Computed values

With PBEsol, we obtain for HfZrMo4N6 in P312 (-0.5% biaxial strain in the (0001) plane) a density of electronic states g(E) within roughly 0.4 eV on either side of the Fermi level of 0.310 states/eV per atom, an E$_{strain}$ of 1.069 meV per atom and a mean in-plane stress σ$_∥$ (positive = tensile) of -3.296 GPa.

Calculations on cubic perovskite BaRuO$_3$ with PBE yield a density of electronic states g(E) within roughly 0.4 eV on either side of the Fermi level of 0.533 states/eV per atom, a degree of spin polarisation around E$_F$ of -4.90 % and a maximum spin magnetic moment on a single atom of 1.089 μ_B.

With PBE, we obtain for ordered W$_{0.5}$Mo$_{0.5}$Te$_2$ in Pm, no. 6 (+2% (001) biaxial strain) a density of electronic states g(E) within roughly 0.4 eV on either side of the Fermi level of 0.349 states/eV per atom.

With LDA, we obtain for W3Hf5Si6Ge2 in Pmm2 a density of electronic states g(E) within roughly 0.4 eV on either side of the Fermi level of 0.461 states/eV per atom.

Calculations on TiMo3Fe8 in P3m1 (-1% uniaxial strain along [0001]) with PBE yield a density of electronic states g(E) within roughly 0.4 eV on either side of the Fermi level of 1.374 states/eV per atom.

Calculations on NbMo$_3$S$_8$ in Imm2, no. 44 with r²SCAN+rVV10 (remark: doubtful) yield a density of electronic states g(E) within roughly 0.4 eV on either side of the Fermi level of 0.226 states/eV per atom.

Calculations on δ-MoN in P6$_3$mc, no. 186 (-0.5% (0001) biaxial strain) with PBE yield a density of electronic states g(E) within roughly 0.4 eV on either side of the Fermi level of 0.410 states/eV per atom, an E$_{strain}$ of 1.087 meV per atom and a mean in-plane stress σ$_∥$ (positive = tensile) of -3.052 GPa.

With PBE, we obtain for MnFe$_2$Pt$_3$Ni$_6$ in Pmm2, no. 25 (strained +4.5% in shear between [001] and [100]) a density of electronic states g(E) within roughly 0.4 eV on either side of the Fermi level of 0.849 states/eV per atom, a degree of spin polarisation around E$_F$ of -32.79 % and a maximum spin magnetic moment on a single atom of 3.432 μ_B.

Calculations on TaMoSe$_4$ in P-3m1, no. 164 with PBEsol yield a density of electronic states g(E) within roughly 0.4 eV on either side of the Fermi level of 0.353 states/eV per atom.

Calculations on NbWSe$_2$Te$_2$ in P3m1, no. 156 with PBE (remark: doubtful) yield a density of electronic states g(E) within roughly 0.4 eV on either side of the Fermi level of 0.476 states/eV per atom.

Calculations on Sn4S3Te5 in Pm with rev-vdW-DF2 yield a density of electronic states g(E) within roughly 0.4 eV on either side of the Fermi level of 0.397 states/eV per atom.

With PBE, we obtain for HfNbC$_2$ in P4/mmm, no. 123 a density of electronic states g(E) within roughly 0.4 eV on either side of the Fermi level of 0.302 states/eV per atom.

Calculations on Hf$_3$ZrTi$_2$N$_6$ in P-1, no. 2 (+1.6% (001) biaxial strain) with PBEsol (remark: doubtful: it relaxed to a cell whose proportions differ from the given one's by over 8%) yield a density of electronic states g(E) within roughly 0.4 eV on either side of the Fermi level of 0.368 states/eV per atom, an E$_{strain}$ of 8.140 meV per atom and a mean in-plane stress σ$_∥$ (positive = tensile) of 7.302 GPa.

Calculations on Co$_5$Ni$_2$SiGe$_3$ in P-6m2, no. 187 (at p = 9 GPa) with r2SCAN yield a density of electronic states g(E) within roughly 0.4 eV on either side of the Fermi level of 0.620 states/eV per atom, a degree of spin polarisation around E$_F$ of -26.70 % and a maximum spin magnetic moment on a single atom of 1.155 μ_B.

With PBE, we obtain for MnCoSi in Pnma a density of electronic states g(E) within roughly 0.4 eV on either side of the Fermi level of 0.681 states/eV per atom, a degree of spin polarisation around E$_F$ of -21.59 % and a maximum spin magnetic moment on a single atom of 2.725 μ_B. When it is measured, the ordered moment is 2.6 μB (TiNiSi type, for Mn).

Calculations on NbSSe in P-6m2, no. 187 with PBE+D3(BJ) (remark: doubtful) yield a density of electronic states g(E) within roughly 0.4 eV on either side of the Fermi level of 0.692 states/eV per atom.